* Zr2N [P-3m1, #164], neutral Zr-site vacancy, 27-atom cell, N-rich: PBEsol energy of formation 1.80 eV
* beta-SeO2, Cr on the Se site (site 2 of 2), 1 in 8: LDA (remark: doubtful: it includes the strain energy of another functional's geometry) ΔE_sub -1.79 eV
* BaSeP2O8 [C2/m, #12]: BLYP+D3 (remark: doubtful) directionally averaged hole effective mass (harmonic mean) 2.815 m_0
* Mg3BN3 [P63/mmc]: HSE06 theoretical widest band gap in the vicinity of the Fermi level 2.598 eV, theoretical energy gap between occupied and unoccupied states 2.598 eV
* CoBa2N2 [C2/m, #12]: MACE-MPA-0 (machine-learned potential) V/N 21.6 Å^3/atom
* GaNbF6 [P312, #149], neutral native Ga interstitial, 24-atom cell: PBEsol max. displacement of host atoms 0.734 Å
* Ni2SiO4 spinel: r²SCAN-L theoretical widest band gap in the vicinity of the Fermi level 1.681 eV, theoretical energy gap between occupied and unoccupied states 1.681 eV
* NbPdTe2 [P21/c], sheet, 2 layers: r²SCAN+D3(BJ) energy of cleavage 0.51 J/m^2
* Zr2AuZn [P4/mmm]: PET-MAD-S 1.6 (machine-learned potential) (remark: without LO-TO splitting) maximum zone-center phonon frequency (no LO-TO splitting) 182 cm^-1
* AlCuTi [P-6m2, #187], (11-20) surface, 10.5 Å film: HSE06 (remark: doubtful: it includes the strain energy of another functional's geometry) surface energy 1.96 J/m^2
* Ba4SbTe2Cl [I4/mmm, #139], (100) surface, 13.7 Å film: r²SCAN+D3(BJ)-ATM theoretical minimum direct band gap 0.946 eV
* alpha-Ga2O3 [R-3c], (11-20) surface, 7.5 Å film: r²SCAN+rVV10 electron affinity (EA) 5.20 eV [expt.: Ga2O3 (C2/m): electron affinity = 4 eV]
* Sc2RuAl3 [P63/mmc], (10-10) surface, 9.1 Å film: PBEsol density of electronic states g(E) within roughly 0.2 eV on either side of the Fermi level 0.825 states/eV per atom
* SnAl2O5 [Cmcm, #63], neutral O-site vacancy (next to 2 Al and 1 Sn), 48-atom cell, from the pure elements: HSE06 energy of formation 3.80 eV
* Pt3Ta2S2Se8 [P-1, #2], Sb on the Ta site, 1 in 4: r²SCAN+D3(BJ) density of electronic states g(E) within roughly 0.4 eV on either side of the Fermi level 0.194 states/eV per atom
* Zr3Pd5 [P4/mmm], neutral Zr-on-Pd antisite (site 2 of 3), 32-atom cell: HSE06 density of electronic states g(E) within roughly 0.4 eV on either side of the Fermi level 0.511 states/eV per atom
* MgKAsO4 [C2, #5]: PBEsol V/N 17.6 Å^3/atom
* TaLaN2O [Pmc2_1, #26]: MACE-MPA-0 (machine-learned potential) (remark: without LO-TO splitting) maximum zone-center phonon frequency (no LO-TO splitting) 879 cm^-1
* HfN [P63/mmc], (10-10) surface, 5.4 Å film: r2SCAN density of electronic states g(E) within roughly 0.2 eV on either side of the Fermi level 0.412 states/eV per atom
* NaPbIrH6 [F-43m]: r2SCAN a-axis length 7.431 Å
* NaBC [P6_3/mmc, #194], (11-20) surface, 4.2 Å film: HLE17 theoretical bandgap energy 0.94 eV
* FrMnBr3 [P63/mmc]: PBEsol (remark: not the ground state) lowest q = 0 optical phonon frequency ν_opt (minus sign if imaginary) 27.12 cm^-1
* SnSiO4 [F-43m]: PBEsol average electron effective mass 0.48 m_0
* NaCuMnSe2 [Cm], neutral Se interstitial, 30-atom cell: HSE06 theoretical widest band gap in the vicinity of the Fermi level 0.526 eV, theoretical energy gap between occupied and unoccupied states 0.524 eV, total spin moment per cell 0.000 μ_B, largest single-site spin moment (m_max) 4.303 μ_B
* GaCuLaMg [F-43m, #216]: LDA density of electronic states g(E) within roughly 0.4 eV on either side of the Fermi level 0.417 states/eV per atom
* cubic BAs [F-43m, #216]: PBEsol photon energy at which the absorption coefficient reaches 10 μm⁻¹ 3.296 eV, reflectivity R(λ = 589 nm) 30.38 %, real refractive index (589 nm) 3.456, extinction coefficient κ (λ = 589 nm) 0.000, real refractive index (193 nm) 2.245, extinction coefficient κ (λ = 193 nm) 3.268 [expt.: refractive index = 3.04 (zincblende, at 908 nm)]
* MoWGeSi3 [Cmcm, #63]: r2SCAN density of electronic states g(E) within roughly 0.4 eV on either side of the Fermi level 0.114 states/eV per atom
* Hg3Th [P6_3/mmc, #194]: r2SCAN a-axis length 6.799 Å, c lattice constant 4.971 Å [expt.: a = 6.716, c = 4.902 Å (Ni3Sn type)]
* Ba3Zn4Ge2 [C2/m]: r2SCAN density of electronic states g(E) within roughly 0.2 eV on either side of the Fermi level 0.545 states/eV per atom
* AgSrSi [P6_3/mmc, #194]: HSE06 density of electronic states g(E) within roughly 0.4 eV on either side of the Fermi level 0.548 states/eV per atom
* Au4Hf2ZrSn4 [Fmm2], Bi substituting for Sn (site 1 of 2), 1 in 12: r²SCAN+D3(BJ) ΔE_sub 1.07 eV
* Sn4Au2Pd [C2/m, #12]: MACE-MPA-0 (machine-learned potential) V/N 23.8 Å^3/atom